First-principles data

## TbPdIn (P-62m)
HISS results
magnetic moment per atom: 2.13 μ_B/atom

## RuCo4Ni2 (No. 107)
BEEF-vdW results
magnetic moment per atom: 1.02 μ_B/atom

## NaMgCuF6 (P312), (11-20) surface, 10.3 Å film
r2SCAN+rVV10 results
remark: doubtful: the run may have ended in a false, metastable or unconverged electronic or spin state
magnetic moment per atom: 0.11 μ_B/atom

## Zr2VTe6 (C2/m)
r2SCAN+rVV10 results
magnetic moment per atom: 0.19 μ_B/atom

## TiRh2Co (No. 12)
DFT (LDA) results
magnetic moment per atom: 0.00 μ_B/atom

## BiMnSe3 (No. 11), (010) slab, 5.5 Å thick film
DFT-r2SCAN results
magnetic moment per atom: 0.67 μ_B/atom

## MnCuGa (No. 187), (11-20) slab, 4.1 Å thick film
HSEsol results
magnetic moment per atom: 1.37 μ_B/atom

## FeCoPt2 (No. 8), (010) slab, 8.0 Å thick film
vdW-DF-cx results
magnetic moment per atom: 1.41 μ_B/atom

## BaMoWO6 (No. 149)
OFR2 results
magnetic moment per atom: 0.22 μ_B/atom

## MgFe6Ge4 (No. 166), (0001) slab, 6.5 Å thick film
DFT-PBEsol results
magnetic moment per atom: 0.96 μ_B/atom

## MnAgAl2 (No. 123), (110) slab, 3.9 Å thick film
r2SCAN+SOC results
magnetic moment per atom: 0.89 μ_B/atom

## FeCo3Pt (No. 11), (010) slab, 3.6 Å thick film
PBEsol+SOC results
magnetic moment per atom: 1.77 μ_B/atom

## Nb8Co (No. 139), (100) slab, 4.8 Å thick film
HISS results
magnetic moment per atom: 0.28 μ_B/atom

## ScTiCu4Ga2 (No. 123)
DFT-r2SCAN results
magnetic moment per atom: 0.13 μ_B/atom

## Fe3B4 (No. 71), (010) slab, 4.4 Å thick film
GAM results
magnetic moment per atom: 0.77 μ_B/atom

## CsReCl6, (11-20) slab, film thickness ~14 Å, plane indexed on the ordered lattice, F replacing the outermost Cl atoms
DFT-PBEsol results
magnetic moment per atom: 0.25 μ_B/atom